Simulation summary

initially unpassivated copper (110) surface with sulfur adsorbed to an areal density of 11.2 atoms/nm², 0.72 nm² surface cell by r2SCAN+rVV10 (remark: a rebuilt layer, which a real surface needn't reach) → mean Bader charge (added S bonded to 4 Cu) -0.68 e, mean S-Cu bond length (added S bonded to 4 Cu) 2.261 Å